DFT results

Q: What does DFT-HSE06 give for an ordinary Ge-Ge bond with one extra F, near the interface of GeO2 with Ge(001) (at a depth of 1.1 Å in the Ge from interface 1) (remark: one site in one model; not checked against measurements)?
A: The passivation energy E_pass vs. molecular F2 (EF = Ev + Eg/2 of Ge, exothermic if negative) is -2.34 eV and the HF passivation energy E_pass with 1/2 H2 evolved (EF = Ev + Eg/2 of Ge, exothermic if negative) is 0.57 eV.

Task: estimate the DFT-r2SCAN result for an O vacancy with added F near the interface of SiO2 on the polar faces of 4H-SiC (d = 0.7 Å into a-SiO2 from interface 2, 4H-SiC(000-1) C face / a-SiO2) (remark: one site in one model; its depth differs with its charge; not checked against measurements).
Answer: reaction energy of defect passivation against molecular F2, with the Fermi level half the band gap above the 4H-SiC valence band edge (positive if endothermic, negative if exothermic) -4.08 eV and passivation reaction energy (negative if exothermic) from HF, releasing 1/2 H2, Fermi level at mid-gap of 4H-SiC -1.27 eV

Task: estimate the DFT-r2SCAN result for an N dangling bond + F, backed by two Si, near the interface of Si3N4 on polar GaN faces (Ga-face (0001) GaN/a-Si3N4 interface 1, 2.7 Å into the Si3N4) (remark: one site in one model; the site was built around H, so may be tight; a lower structure may be missing; the passivant doesn't stay bonded at the defect; the defect moves or rebonds away from this site; not checked against measurements).
Answer: passivation reaction energy relative to F2 molecules, with the Fermi level at GaN midgap (negative if exothermic) -1.64 eV and passivation energy ΔE_pass with HF as precursor and 1/2 H2 as by-product (negative = exothermic), EF at midgap of GaN 1.17 eV